First-principles data

Q³ α-cristobalite SiO₂(101) surface (4.9 SiOH nm⁻²), band of the O-H stretch of weakly hydrogen-bonded OH bonded to Si (one mode per cell) at the reacting site after the step O-H* + SiMe3(NEt2) → O-SiMe2(NEt2)* + CH4, 1.6 nm² cell by PBEsol (remark: the product may have lower forms) → avg. bond length (stretching bonds) 0.981 angstrom